First-principles data

Crystal & Symmetry & Functional & Remark & E_f [eV per atom] & observed \\
\hline
HgPb4SSe4 & R3m & r2SCAN & - & -0.41 & - \\
Ca4Ti3O10 & I4/mmm, No. 139 & PBEsol & - & -3.21 & Ca4Ti3O10 (orthorhombic, Pbca): formation enthalpy = -5671.8 kJ/mol, or -3.4579 eV/atom (298 K) \\
RhPtCuAl3 & Pmm2, No. 25 & WC & doubtful: it includes the strain energy of another functional's geometry & -0.26 & - \\
ordered Zr0.5Ti0.5PtPd2 & P4/mmm, No. 123 & rev-vdW-DF2 & - & -0.83 & - \\
NbSn & I4/mmm, No. 139 & optPBE-vdW & - & -0.01 & - \\
Ba3AsClBr2 & P4/mmm, No. 123 & TM & - & -2.06 & - \\
SrTeO3 & P21/c, No. 14 & PBEsol & - & -2.03 & - \\
Ba2SiO2S2 & P21/m, No. 11 & r2SCAN & - & -2.60 & - \\